DFT results

When CuAg$_4$S$_2$ (R$\bar{3}$m) is calculated with r2SCAN meta-GGA, the Re ε$_r$ at 633 nm wavelength is 6.9 and the imaginary permittivity ε″ at 633 nm is 7.1.